orthorhombic NdCrO3 (space group Pnma) by r²SCAN+U => elongation of the equilibrium shape 1.03, flatness of the equilibrium shape 1.03, share of the equilibrium shape on its main form of face 68 %, mean surface energy of the equilibrium shape 1.66 J/m², formation energy of a 5 nm particle -3.001 eV per atom, sphericity of the equilibrium shape 0.921
Ruddlesden-Popper Sr3Fe2O7 by r2SCAN => elongation of the equilibrium shape 1, flatness of the equilibrium shape 1.593, share of the equilibrium shape on its main form of face 44 %, mean surface energy of the equilibrium shape 0.93 J/m², formation energy of a 5 nm particle -2.329 eV per atom, sphericity of the equilibrium shape 0.85
trigonal Pb2TeCl2 (space group P-3m1) by r²SCAN+rVV10 => elongation of the equilibrium shape 1, flatness of the equilibrium shape 1.63, share of the equilibrium shape on its main form of face 35 %, mean surface energy of the equilibrium shape 0.27 J/m², formation energy of a 5 nm particle -0.946 eV per atom, sphericity of the equilibrium shape 0.89
pyroxene-type BiGaO3 by r²SCAN+rVV10 => elongation of the equilibrium shape 1.07, flatness of the equilibrium shape 1.02, share of the equilibrium shape on its main form of face 23 %, mean surface energy of the equilibrium shape 0.87 J/m², formation energy of a 5 nm particle -1.646 eV per atom, sphericity of the equilibrium shape 0.92
AcNi2 (space group P6/mmm) by r2SCAN => elongation of the equilibrium shape 1, flatness of the equilibrium shape 1.05, mean surface energy of the equilibrium shape 1.044 J/m², formation energy of a 5 nm particle -0.035 eV per atom, sphericity of the equilibrium shape 0.91
Ni2MnGa (space group I4/mmm) by r2SCAN => elongation of the equilibrium shape 1, flatness of the equilibrium shape 1.04, mean surface energy of the equilibrium shape 1.75 J/m², formation energy of a 5 nm particle -0.219 eV per atom, sphericity of the equilibrium shape 0.92
triclinic MgGe2O5 (space group P-1) by r²SCAN+rVV10 => elongation of the equilibrium shape 1.17, flatness of the equilibrium shape 1.27, share of the equilibrium shape on its main form of face 22 %, mean surface energy of the equilibrium shape 1.44 J/m², formation energy of a 5 nm particle -2.066 eV per atom, sphericity of the equilibrium shape 0.907
monoclinic FeCoSn2 (space group P2/m) by r2SCAN => elongation of the equilibrium shape 1.04, flatness of the equilibrium shape 1.041, share of the equilibrium shape on its main form of face 22 %, mean surface energy of the equilibrium shape 1.09 J/m², formation energy of a 5 nm particle 0.223 eV per atom, sphericity of the equilibrium shape 0.93
Ca3Cu11 (space group Immm) by r²SCAN+rVV10 => elongation of the equilibrium shape 1.11, flatness of the equilibrium shape 1.034, share of the equilibrium shape on its main form of face 37 %, mean surface energy of the equilibrium shape 1.26 J/m², formation energy of a 5 nm particle 0.127 eV per atom, sphericity of the equilibrium shape 0.96
Ti2AlN MAX phase by r2SCAN => elongation of the equilibrium shape 1.31, flatness of the equilibrium shape 1, share of the equilibrium shape on its main form of face 43.2 %, mean surface energy of the equilibrium shape 2.08 J/m², formation energy of a 5 nm particle -1.068 eV per atom, sphericity of the equilibrium shape 0.92
tetragonal Fe8Co (space group I4/mmm) by r2SCAN => elongation of the equilibrium shape 1, flatness of the equilibrium shape 1.01, mean surface energy of the equilibrium shape 2.62 J/m², formation energy of a 5 nm particle 0.177 eV per atom, sphericity of the equilibrium shape 0.97
hexagonal LaVGe3 (space group P63/mmc) by r2SCAN => elongation of the equilibrium shape 1, flatness of the equilibrium shape 1.01, mean surface energy of the equilibrium shape 1.27 J/m², formation energy of a 5 nm particle -0.447 eV per atom, sphericity of the equilibrium shape 0.98
Sc5Sb4Se (space group Immm) by r²SCAN+rVV10 => elongation of the equilibrium shape 1.01, flatness of the equilibrium shape 1, mean surface energy of the equilibrium shape 0.689 J/m², formation energy of a 5 nm particle -1.119 eV per atom, sphericity of the equilibrium shape 0.81
BeZnSi2As4 (space group I-4) by r²SCAN+rVV10 => elongation of the equilibrium shape 1.07, flatness of the equilibrium shape 1, share of the equilibrium shape on its main form of face 43 %, mean surface energy of the equilibrium shape 1.06 J/m², formation energy of a 5 nm particle -0.105 eV per atom, sphericity of the equilibrium shape 0.95
Cu3Ti-type Cu3Sn by r²SCAN+rVV10 => elongation of the equilibrium shape 1.09, flatness of the equilibrium shape 1.03, share of the equilibrium shape on its main form of face 25 %, mean surface energy of the equilibrium shape 1.275 J/m², formation energy of a 5 nm particle 0.151 eV per atom, sphericity of the equilibrium shape 0.94
tetragonal Zr2Ni2Pd (space group P4/mbm) by r2SCAN => elongation of the equilibrium shape 1, flatness of the equilibrium shape 1.07, mean surface energy of the equilibrium shape 1.91 J/m², formation energy of a 5 nm particle -0.326 eV per atom, sphericity of the equilibrium shape 0.96
cryolite-type Na3YF6 (space group P21/c) by r²SCAN+rVV10 => elongation of the equilibrium shape 1.101, flatness of the equilibrium shape 1.05, share of the equilibrium shape on its main form of face 19 %, mean surface energy of the equilibrium shape 0.53 J/m², formation energy of a 5 nm particle -3.491 eV per atom, sphericity of the equilibrium shape 0.95
Li4GeO4 (space group Cmcm) by r2SCAN => elongation of the equilibrium shape 1.53, flatness of the equilibrium shape 1.06, share of the equilibrium shape on its main form of face 58 %, mean surface energy of the equilibrium shape 0.74 J/m², formation energy of a 5 nm particle -2.086 eV per atom, sphericity of the equilibrium shape 0.85
tetragonal Sc4GeSe3 (space group I4/mmm) by r2SCAN => elongation of the equilibrium shape 1.05, flatness of the equilibrium shape 1, mean surface energy of the equilibrium shape 0.63 J/m², formation energy of a 5 nm particle -1.545 eV per atom, sphericity of the equilibrium shape 0.81, share of the equilibrium shape on {001} 31.9 %
tetragonal ScTaN2 (space group P4/mmm) by r2SCAN => elongation of the equilibrium shape 1.13, flatness of the equilibrium shape 1, share of the equilibrium shape on its main form of face 69 %, mean surface energy of the equilibrium shape 1.47 J/m², formation energy of a 5 nm particle -1.526 eV per atom, share of the equilibrium shape on {001} 30.8 %
tetragonal SrGa3Ge (space group I4mm) by r²SCAN+rVV10 => elongation of the equilibrium shape 1.03, flatness of the equilibrium shape 1, share of the equilibrium shape on its main form of face 39 %, mean surface energy of the equilibrium shape 0.77 J/m², formation energy of a 5 nm particle -0.295 eV per atom, sphericity of the equilibrium shape 0.94
trigonal CaBi2O6 (space group P-31m) by r2SCAN => elongation of the equilibrium shape 1, flatness of the equilibrium shape 1.07, share of the equilibrium shape on its main form of face 35 %, mean surface energy of the equilibrium shape 0.79 J/m², formation energy of a 5 nm particle -1.386 eV per atom, sphericity of the equilibrium shape 0.96
Mn2CoB2 (space group Cmmm) by r²SCAN+rVV10 => elongation of the equilibrium shape 1.04, flatness of the equilibrium shape 1.07, share of the equilibrium shape on its main form of face 33 %, mean surface energy of the equilibrium shape 3.023 J/m², formation energy of a 5 nm particle -0.174 eV per atom, sphericity of the equilibrium shape 0.95
orthorhombic NaPtCu (space group Imma) by r²SCAN+rVV10 => elongation of the equilibrium shape 1.09, flatness of the equilibrium shape 1.04, share of the equilibrium shape on its main form of face 32 %, mean surface energy of the equilibrium shape 1.34 J/m², formation energy of a 5 nm particle -0.042 eV per atom, sphericity of the equilibrium shape 0.95